{"formula": "Ba3MgSb2O9", "sg": "P63/mmc", "case": "Si on Sb's site", "xc": "r2SCAN with HSE06 band edges", "remark": "further charges may be stable", "number of unpaired spins in charge state +1": 0.00, "number of unpaired spins in charge state 0": 1, "number of unpaired spins in charge state -1": 0.00}
{"formula": "CdZnSe2", "sg": "P-4m2", "case": "N on Se's site", "xc": "r2SCAN+rVV10 with HSE06 band edges", "remark": "further charges may be stable", "number of unpaired spins in charge state 0": 1, "number of unpaired spins in charge state -1": 0.00}
{"formula": "rhombohedral Li7NbO6", "sg": "R3, No. 146", "case": "substitutional vanadium on the lithium site, on the 9b lattice site at 0.01, 0.39, 0.46", "xc": "HSE06", "remark": "further charges may be stable; The perfect crystal gains by a distortion that a defect or a carrier set off in another calculation, so it is probably unstable at 0 K, and these numbers are for the undistorted form", "transition level ε(+1/0) measured from the VBM [eV]": 4.08, "donor ionization energy (+1/0) [eV]": 1.28, "acceptor ionization energy (0/−1) [eV]": 4.77, "transition level ε(0/−1) measured down from the CBM [eV]": 0.59}
{"formula": "low-temperature Ag7PS6 argyrodite", "case": "sulfur vacancy (VS), 4a site, fractional coordinates 0.97, 0.97, 0.97, growth limit where the defect forms most readily", "xc": "r2SCAN with HSE06 band edges", "formation energy ΔEf with the Fermi level at the center of the bandgap [eV]": 0.78}
{"formula": "Ag2PO3F", "sg": "C2/c", "case": "(100) surface, ending in O (out of OF) over P, O, F (out of OF) and Ag, from the bulk band edges", "xc": "HSE06", "IP [eV]": 8.3}
{"formula": "triclinic NaLiB2N2H10", "sg": "P-1, No. 2", "case": "nitrogen vacancy (VN), 2i position, fractional coordinates 0.11, 0.76, 0.14", "xc": "r2SCAN with HSE06 band edges", "ZPL (h⁺ capture at q = -1) [eV]": 3.10, "relaxation energy E_rel (hole capture, initial charge -1) [eV]": 1.47, "mean phonon energy of the q → q + 1 hole-capture transition with q = -1 [meV]": 77, "lower bound on the HR factor for hole capture at charge -1": 19.1, "classical energy barrier for hole capture by multiphonon emission at charge -1 [eV]": 0.45, "free-to-bound emission peak (radiative hole capture, initial q = -1) [eV]": 1.63}
{"formula": "tetragonal ordered Hg0.5Zn0.5Te (110)", "sg": "I-42d, No. 122", "case": "terminated by Te over HgZn, from the bulk band edges", "xc": "r2SCAN+rVV10", "electron affinity χ [eV]": 4.6}
{"formula": "Mn(PO4)F", "sg": "P-1", "case": "(01-1) surface, ending in half a plane of O over P, half a plane of O and 2 O, from the bulk band edges", "xc": "HSE06", "electron affinity χ [eV]": 7.1}
{"formula": "icosahedral boron arsenide (B6As)", "case": "substitutional nitrogen on the arsenic site (NAs), defect formation energy minimized over growth conditions", "xc": "r2SCAN with HSE06 band edges", "formation energy ΔEf with the Fermi level at the center of the bandgap [eV]": 2.50}
{"formula": "orthorhombic Cu2CdGeSe4", "sg": "Pmn21, No. 31", "case": "germanium vacancy (VGe)", "xc": "r2SCAN with HSE06 band edges", "remark": "further charges may be stable", "transition level ε(−1/−2) measured from the VBM [eV]": 0.47, "transition level ε(−1/−2) measured down from the CBM [eV]": 0.47}
{"formula": "SrGeO3", "sg": "Pm-3m", "case": "(100) surface, ending in half a plane of SrO over GeO2", "xc": "r²SCAN", "calculated energy gap at the surface [eV]": 0.36}
{"formula": "hexagonal Si3N4", "sg": "P63/m, No. 176", "case": "interstitial gallium diffusion, β-phase, q=+1", "xc": "r²SCAN", "migration barrier height along [0 0 1] [eV]": 0.03}
{"formula": "orthorhombic Ti3GeO8", "sg": "C222, No. 21", "case": "germanium self-interstitial (Ge_i), defect formation energy minimized over growth conditions", "xc": "r2SCAN with HSE06 band edges", "remark": "further charges may be stable", "formation energy (charge +4, Fermi level at VBM) [eV]": -10.47, "formation energy (charge +3, Fermi level at VBM) [eV]": -7.04, "formation energy (charge +2, Fermi level at VBM) [eV]": -3.60}
{"formula": "C5H5AgClN3O3", "sg": "P21212", "case": "N vacancy, site 4c at 0.07 0.65 0.17", "xc": "r2SCAN+rVV10 with HSE06 band edges", "ZPL (h⁺ capture at q = -1) [eV]": 2.61, "relaxation energy E_rel (hole capture, initial charge -1) [eV]": 0.60, "mean phonon energy of the q → q + 1 hole-capture transition with q = -1 [meV]": 116, "classical energy barrier for hole capture by multiphonon emission at charge -1 [eV]": 1.68, "free-to-bound emission peak (radiative hole capture, initial q = -1) [eV]": 2.01, "spectral width of the emission at T = 300 K (h⁺ capture, initial q = -1) [eV]": 0.63}
{"formula": "tetragonal BaSr2AlO4F", "sg": "I4/mcm, No. 140", "case": "aluminum vacancy (VAl), defect formation energy minimized over growth conditions", "xc": "r2SCAN with HSE06 band edges", "formation energy (charge +3, Fermi level at VBM) [eV]": 0.91, "formation energy (charge +2, Fermi level at VBM) [eV]": 1.31, "formation energy (charge +1, Fermi level at VBM) [eV]": 2.36, "formation energy (charge 0, Fermi level at VBM) [eV]": 3.73, "formation energy (charge -1, Fermi level at VBM) [eV]": 5.40, "formation energy (charge -2, Fermi level at VBM) [eV]": 7.12}
{"formula": "chalcopyrite CuAlSe2", "sg": "I-42d", "case": "Cr on Cu's site", "xc": "r2SCAN with HSE06 band edges", "transition level ε(+1/0) measured from the VBM [eV]": 0.89, "donor ionization energy (+1/0) [eV]": 1.39}
{"formula": "Y5Pd2In4", "sg": "Pbam", "case": "dilute As solute", "xc": "r²SCAN", "remark": "it replaces In; with a chemical potential of -1.03 eV for the replaced atom", "solution energy relative to the elemental solute [eV]": -1.79}
{"formula": "triclinic C3H4BN2Cl3", "sg": "P-1, No. 2", "case": "chlorine vacancy (VCl), 2i position, fractional coordinates 0.26, 0.25, 0.94", "xc": "r2SCAN+rVV10 with HSE06 band edges", "zero-phonon transition energy for electron capture by the q = 0 defect [eV]": 3.22, "relaxation energy for electron capture in charge state 0 [eV]": 3.30}
{"formula": "NiAuF", "sg": "Cmc21", "case": "(021) surface, ending in F over Ni", "xc": "r²SCAN", "workfunction [eV]": 6.3}
{"formula": "rocksalt SrTe (110)", "case": "terminated by SrTe over SrTe, from the bulk band edges", "xc": "HSE06", "IP [eV]": 4.9}
{"formula": "orthorhombic IOF3 (001)", "sg": "P212121, No. 19", "case": "terminated by F over F and I", "xc": "r2SCAN+rVV10", "direction-averaged surface stress (tensile positive) [N/m]": 0.2}
{"formula": "tetragonal Ba4Hf3S10 (100)", "sg": "I4/mmm, No. 139", "case": "terminated by Ba4Hf3S10 over Ba4Hf3S10", "xc": "r2SCAN+rVV10", "Δz of surface Ba (positive away from the slab center) [Å]": -0.43}
{"formula": "monoclinic LuY3O6", "sg": "C2, No. 5", "case": "yttrium vacancy (VY), on the 4c site with fractional coordinates (0.0, 0.28, 0.25)", "xc": "r2SCAN with HSE06 band edges", "number of unpaired spins in charge state +2": 1, "number of unpaired spins in charge state +1": 0.00, "number of unpaired spins in charge state 0": 1, "number of unpaired spins in charge state -1": 0.00, "number of unpaired spins in charge state -2": 1, "number of unpaired spins in charge state -3": 0.00}
{"formula": "tetragonal CdGeN2", "sg": "I-42d, No. 122", "case": "nitrogen vacancy (VN)", "xc": "HSE06", "remark": "further charges may be stable", "transition level ε(+3/+1) measured from the VBM [eV]": 0.56, "transition level ε(+3/+1) measured down from the CBM [eV]": 1.46, "transition level ε(+1/0) measured from the VBM [eV]": 2.01, "donor ionization energy (+1/0) [eV]": 0.02}